Calculated properties

rhombohedral Pt₈PTe₇ (space group R3m) was studied in DFT (r2SCAN), where its average volume per atom equals 23.4 Å³ per atom.

The (0001) surface plane of trigonal CuTe (space group P3̄m1) was studied in RPBE, where its adsorption energy of CO calculated with the RPBE functional equals -0.02 eV, its adsorption energy of COOH calculated with the RPBE functional equals 0.25 eV and its CO adsorption energy minus COOH adsorption energy using the RPBE functional equals -0.27 eV.

The (001) surface plane of tetragonal Hf₂AlMgN₄ (space group P4/mmm) was studied in DFT (r2SCAN), where its surface energy γ equals 1.51 J m⁻².

The (011) surface plane of orthorhombic GaCu₃Ca₄ (space group Pmc2₁) was studied in DFT (r2SCAN), where its surface energy γ equals 0.70 J m⁻².

A neutral Mn vacancy in MnScHf3N5 (space group Cm) was studied in DFT (r2SCAN), where its change in net magnetic moment per vacancy equals 4.54 μ_B.

Within DFT (r2SCAN), monoclinic TaZn₂AgNa₂O₆ (space group C2/m) is found to have a modulus of rigidity (G) of 44 GPa and a tensile modulus of 118 GPa.

rhombohedral In₂Mg₂₄Te₁₃Se₁₃ (space group R3) was studied in HSEsol, where its calculated band-gap energy equals 1.53 eV.

Within DFT (r2SCAN), orthorhombic Ti₂Au₂AgNaO₆ (space group Cmcm) is found to have an average volume per atom of 12.9 Å³ per atom.

Within DFT (r2SCAN), monoclinic In₄CdAg₇ (space group C2/m) is found to have a net magnetization of 0.00 μB/atom.

monoclinic Al₅H₆C₃(PO₄)₅ (space group P2₁) was studied in hybrid DFT (HSE06), where its average volume per atom equals 13.2 Å³ per atom.

The (101) surface plane of orthorhombic TlCsTe (space group Pnma) was studied in DFT (r2SCAN), where its surface energy γ equals 0.15 J m⁻².

The (001) surface plane of orthorhombic Zr₂HfCN₂ (space group Immm) was studied in DFT (r2SCAN), where its surface energy γ equals 1.70 J m⁻².